Computed values

Q: What does AM05 give for AlInSSe2 (Cc)?
A: The volume is 26.6 Å³/atom.

Q: What does PET-MAD-S 1.6+D3(BJ) (machine-learned potential) give for Sr3Al2O6 (I4/mmm)?
A: The volume is 12.7 Å³/atom.

Task: estimate the WC result for RhPt2Sn (P4/mmm).
Answer: density of states within about 0.2 eV of the Fermi level 0.639 states/eV per atom and mean Fermi velocity 3.005 10⁵ m/s

Q: What does SevenNet-0 (machine-learned potential) give for AgRuAu2 (I-4m2) (remark: doubtful: it relaxed to a cell whose proportions differ from the given one's by over 8%; without LO-TO splitting)?
A: The top optical phonon is 177 cm-1.

Task: estimate the r2SCAN+D3(BJ)-ATM+SOC result for InGa5B2Sb8 (R3m).
Answer: volume 26.5 Å³/atom

Task: estimate the SevenNet-l3i5 (machine-learned potential) result for Sn5SSe3Te (R3m) (remark: without LO-TO splitting).
Answer: top optical phonon 198 cm-1

Q: What does r²SCAN give for AlGa2P2Sb (Cm) (remark: doubtful)?
A: The mean electronic relative permittivity is 10.19 and the long-wavelength refractive index (mean over directions) is 3.193.

Task: estimate the r²SCAN result for magnesium cadmium zinc selenide (MgCd2Zn3Se6) (Cm).
Answer: hole mass (harmonic mean over directions) 0.353 m_e

Task: estimate the r²SCAN result for ordered PbS0.75Se0.25 (I4/mmm).
Answer: calculated smallest direct gap 0.605 eV

Q: What does r²SCAN give for CdPbTeO6 (P312) (remark: without LO-TO splitting)?
A: The top optical phonon is 669 cm-1.

Q: What does HSE give for Sr3PBr3 (Pm-3m)?
A: The calculated band gap is 2.32 eV.

Q: What does GGA-PBEsol give for MgHg4SSe4 (R3m) (remark: without LO-TO splitting)?
A: The top optical phonon is 286 cm-1.